Task: estimate the r²SCAN result for a B$_\text{Ge}$ center in Ge-I (at the measured lattice, charge -1, atom: Ge with 1 B at 2.14 Å and 3 Ge at 2.48 to 2.49 Å, 2.1 Å from the defect).
Answer: ground-state q$_{Bader}$(Ge) 0.12 e and shift in the QTAIM atomic charge of Ge from its value in the defect-free crystal 0.12 e

Task: estimate the r²SCAN on r²SCAN+rVV10 geometries result for a surface Ge atom (bonded to H and 2 Ge, and to Br of the adsorbate; level with the adsorbate-free surface's top heavy atom) beside reacted Br2 (split into Br (on Ge) and Br (on Si)) on Si0.5Ge0.5(100)-(2×1), with one H on each dimer atom (coverage 0.82 per nm²) (remark: one random arrangement of the alloy; other products may be lower).
Answer: Bader atomic charge q(Ge) in the electronic ground state 0.65 e and Bader charge on core-ionised Ge, counting the hole's positive charge 0.43 e